(100)-oriented TiMo surface [Cmmm, orthorhombic], 6.3-Å-thick slab; DFT-LDA; density of electronic states g(E) within roughly 0.2 eV on either side of the Fermi level: 1.551 states/eV per atom